Computed values

monoclinic Mg₂Cd₂Se₃Te (space group C2) by MACE-MPA-0 (machine-learned potential) => Voigt–Reuss–Hill shear modulus 14.64 GPa, VRH Young's modulus 39.10 GPa, Poisson's ratio (Hill) 0.336
Ta₅Mo₄Co, (110) surface slab, ~9 Å thick, outermost Co replaced by Pt by HSE06 => density of states N(E) averaged over approximately EF ± 0.2 eV 0.529 states/eV per atom
SnGe5Te6 (space group Cm), In substituting for Ge (site 4 of 5), 1 in 15 by HSE06 (remark: doubtful: it includes the strain energy of another functional's geometry) => ΔE_sub -0.29 eV
tetragonal MgCd₄S₃Te₂ (space group I-4m2), neutral tellurium vacancy, 30-atom supercell by HSE06 => calculated largest Eg near the Fermi energy 1.646 eV, calculated energy gap between occupied and unoccupied states 1.646 eV
CsLiPbSe₂, (001) surface slab, film thickness ~10 Å, plane indexed on the ordered lattice, Tl replacing the outermost Cs atoms by mTASK => IP 4.65 eV
rhombohedral LiSnS₂ (space group R-3m), neutral native lithium interstitial, 28-atom simulation cell, with respect to the elemental phases by rev-vdW-DF2 (remark: doubtful: it includes the strain energy of another functional's geometry) => defect formation energy -1.01 eV
YRhZn, (10-10) surface slab, ≈12-Å-thick layer, indices in the ordered crystal's lattice basis by r2SCAN => density of states N(E) averaged over approximately EF ± 0.2 eV 0.373 states/eV per atom
monoclinic Fe₃Co₂Ni₃B₄ (space group Cm) by PBEsol => average nearest-neighbor distance around Co (CN = 15) 2.444 Å, average nearest-neighbor distance around Fe (CN = 15) 2.447 Å
tetragonal LaScPd₂ (space group P4/mmm), (110) surface, film thickness 4.8 Å by PBEsol => calculated band gap 0.00 eV
tetragonal MgHgS₂ (space group I-42d), neutral mercury vacancy, 40-atom supercell by r2SCAN => average outward relaxation of the first-neighbor shell around the defect -0.067 Å, maximum atomic displacement in the host lattice 0.170 Å
CaNiIn2 (space group Cmcm), (001) surface, 11.3 Å film by HSE06 => density of states N(E) averaged over approximately EF ± 0.2 eV 0.530 states/eV per atom
HfZr2CN2 (space group I4/mmm), P substituting for C, 1 in 5 by rMGGAC => density of states N(E) averaged over approximately EF ± 0.4 eV 0.276 states/eV per atom